DFT results

Within DFT-PBEsol, RuPt2AgAl4 in R-3m is found to have an electronic DOS in a window of about ±0.2 eV centered on the Fermi energy of 0.174 states/eV per atom.